Within PBE+D4, intermetallic LiAg in I4_1/amd (remark: doubtful: it includes the strain energy of another functional's geometry) is found to have a formation energy of -0.10 eV atom⁻¹.
Cr3Si-type Nb3Sb was studied in DFT-r2SCAN, where its average DOS within approximately ±0.4 eV of the Fermi level equals 0.539 states/eV per atom, its polycrystalline shear modulus in the Voigt-Reuss-Hill approximation equals 86.04 GPa, its polycrystalline Young's modulus (Hill) equals 222.7 GPa, its C11 equals 325.3 GPa, its C12 equals 108.0 GPa and its C44 equals 73.56 GPa.
Within optB86b-vdW, GeSnSi2O8 in P2/m is found to have a me* of 0.30 mₑ.
The (110) surface of WMo3 in P4/mmm (9.0 Å film) was studied in revPBE, where its E_vac − EF equals 4.50 eV.